Computed values

Formula & Symmetry & System & Theory & Remark & Result & experiment \\
\hline
TaNiGe$_{2}$ & No. 139 & - & GGA-PBE & - & enthalpy of formation 0.09 eV/atom & - \\
B$_{2}$NP & No. 160 & - & GGA-PBE & - & frequency of the lowest Γ-point optical mode (negative values denote imaginary frequencies) 296.8 cm⁻¹ & - \\
ordered ZnSe$_{0.25}$Te$_{0.75}$ & No. 156 & - & GGA-PBEsol & - & frequency of the lowest Γ-point optical mode (negative values denote imaginary frequencies) 34.75 cm⁻¹ & - \\
InGaNSb & No. 160 & ε$_{biax}$ = +2.4% in the (0001) plane & GGA-PBEsol & doubtful & mean Fermi speed 4.064 10⁵ m/s; ΔE vs. the undeformed cell 9.195 meV per atom & - \\
TiSTe & - & sheet, +3% uniaxial strain along a shortest lattice vector, other dimensions held & BLYP & doubtful & conduction band minimum below the vacuum level 4.62 eV & - \\
HfCo$_{2}$NiSi$_{4}$ & No. 6 & - & PET-OMat-S (machine-learned potential) & - & frequency of the lowest Γ-point optical mode (negative values denote imaginary frequencies) 83.22 cm⁻¹ & - \\
gallium phosphide (GaP) & No. 166 & - & r²SCAN & - & calculated band-gap energy 1.02 eV & GaP (F-43m): band gap = 2.25 eV (p-type) \\
SnTiS$_{2}$Se$_{2}$ & No. 156 & +1% (0001) biaxial strain, out-of-plane dimension fixed & rVV10 & - & frequency of the lowest Γ-point optical mode (negative values denote imaginary frequencies) -25.11 cm⁻¹ & - \\
ordered YSc$_{0.5}$Ga$_{0.5}$N$_{2}$ & No. 139 & - & SevenNet-l3i5 (machine-learned potential) & - & frequency of the lowest Γ-point optical mode (negative values denote imaginary frequencies) -182.2 cm⁻¹ & - \\
magnesium bromide (MgBr$_{2}$) & - & atomically thin sheet & GGA-PBEsol & - & frequency of the lowest Γ-point optical mode (negative values denote imaginary frequencies) 91.42 cm⁻¹ & - \\
SrSc2TiO6 & R32 & - & GGA-PBEsol & doubtful & hole effective mass m$_{h}$* harmonically averaged over directions 1.567 mₑ & - \\
ordered CdIn$_{1.5}$Ga$_{0.5}$O$_{4}$ & No. 166 & - & HSE06@PBE & - & calculated direct band gap 2.511 eV & - \\